First-principles data

We ran PET-OMAD-S (machine-learned potential) on As1 Ti1 Zr1 (I4/mmm) and found that its arithmetic mean of the Voigt and Reuss shear moduli is 57.70 GPa, its modulus of elasticity (Hill average) is 150.3 GPa, its Poisson's ratio (Voigt–Reuss–Hill average) is 0.302, its polycrystalline longitudinal sound velocity is 5.440 km s⁻¹, its polycrystalline transverse sound velocity is 2.896 km s⁻¹ and its Debye characteristic temperature from elastic data is 373.1 K.
We ran rMS-RPBEl on a neutral Mn-on-Mg antisite (next to 2 Ga and 10 Mg) in Mg14MnGa (P-6m2) (48-atom cell, from the pure elements) (remark: doubtful: it includes the strain energy of another functional's geometry) and found that its defect formation enthalpy ΔH_f is 0.3 eV.
We ran DFT (PBEsol) on the (100) facet of Pb4 S5 Sn1 (I4/m) (t_film = 9.3 Å) (remark: doubtful: the cells may differ in a second way, such as a distortion that only some of them made, so their differences needn't come from the stated change) and found that its E_vac − E_VBM is 4.5 eV.
We ran r2SCAN meta-GGA on the (110) facet of Co1 Cr1 Mn2 (P4/mmm) (t_film = 8.1 Å) (remark: doubtful) and found that its density of states N(E) averaged over approximately E_F ± 0.2 eV is 0.545 states/eV per atom, its spin polarization near E_F is -26.30 % and its largest local spin magnetic moment μ_spin is 3.437 μB.
We ran HSE06 hybrid DFT on the (110) surface of Pd4P (I41/a) (3.6 Å film) (remark: doubtful: it includes the strain energy of another functional's geometry) and found that its surface energy σ is 1.2 J m-2.
When Li substituting for Nb (7-fold site) in Nb5Se4 (I4/m) (1 in 15) is calculated with HSE06 hybrid DFT, the density of states N(E) averaged over approximately E_F ± 0.4 eV is 0.338 states/eV per atom.
When a neutral Si vacancy (site 3 of 4) in Pt1 Si4 Ti3 (Pm) (pure-element reservoirs, 32-atom supercell) is calculated with vdW-DF2 (remark: doubtful: it includes the strain energy of another functional's geometry), the defect formation enthalpy ΔH_f is -0.3 eV.
When a neutral Sr vacancy in Li1 P1 Sr1 (P6₃/mmc) (pure-element reservoirs, 24-atom supercell) is calculated with HSE06 hybrid DFT (remark: doubtful: it includes the strain energy of another functional's geometry), the defect formation enthalpy ΔH_f is 5.0 eV.
We ran vdW-DF3-opt2 on AgCdInSe3 (Cm) (remark: doubtful: it includes the strain energy of another functional's geometry) and found that its formation energy from the elements is -0.4 eV per atom.
We ran rVV10+SOC on a 2D sheet of Br1 Cr1 Se1 (Pmmn) (2 layers thick) and found that its largest local spin magnetic moment μ_spin is 2.963 μB and its maximum absolute site-resolved orbital moment m_orb is 0.007 μB.
When the (110) surface of LaYAuZn (P4mm) (7.7 Å film) is calculated with r2SCAN+SOC, the surface energy σ is 1.0 J m-2.
When a Ca-for-Na substitution in Ag2 Bi1 Br6 Na1 (R3) (1/4 substitution) is calculated with DFT (PBEsol), the substitution energy E_sub is -0.5 eV.
When a neutral Se vacancy in Zn4S2SeTe (P-4m2) (32-atom cell, from the pure elements) is calculated with PET-MAD-S 1.6 (machine-learned potential), the defect formation enthalpy ΔH_f is 4.1 eV.
We ran r2SCAN+rVV10 on a neutral Te vacancy (site 3 of 7) in S1 Te7 W4 (P3m1) (supercell of 36 atoms) and found that its net spin magnetisation per cell is 0.000 μB and its largest local spin magnetic moment μ_spin is 0.000 μB.
When a 2D sheet of Mo3 Nb2 S7 Se3 is calculated with MS-PBEl (remark: doubtful), the E_vac − E_CBM is 5.7 eV.
We ran HSEsol on Ni substituting for Cu in Sr2Pt4CuAl3 (P-4m2) (1 in 4) and found that its density of states N(E) averaged over approximately E_F ± 0.4 eV is 0.380 states/eV per atom.
We ran HISS on the (111) facet of In2 Pd1 (Fm3̄m) (t_film = 14.7 Å) (remark: doubtful: it includes the strain energy of another functional's geometry) and found that its surface energy σ is 0.8 J m-2.
When As1 Ge2 P3 Zn2 (C2) is calculated with PBEsol+D3(BJ), the harmonic average of the effective mass of holes over crystal directions is 0.169 m_0.
When the (110) facet of hafnon (HfSiO₄) (t_film = 9.3 Å) is calculated with r2SCAN meta-GGA, the surface energy σ is 1.5 J m-2.
We ran HISS on the (110) surface of Rh4CoAl5 (P4/mmm) (8.3 Å film) and found that its magnetic moment is 0.1 μ_B/atom.
We ran DFT (PBEsol) on the (100) facet of Mg1 N4 W1 Zn2 (I4̄2m) (t_film = 9.4 Å) and found that its E_vac − E_CBM is 5.4 eV.
We ran HSE06 hybrid DFT on Mn1 O4 Sb1 (P2/c) and found that its formation energy from the elements is -1.6 eV per atom.
When a sheet of PdSeICl (P-1) (1 layer) is calculated with rev-vdW-DF2, the E_vac − E_VBM is 6.0 eV.
We ran HSE06+D3(BJ) on Cl3 Ti1 (C2/c) and found that its magnetic moment is 0.2 μ_B/atom.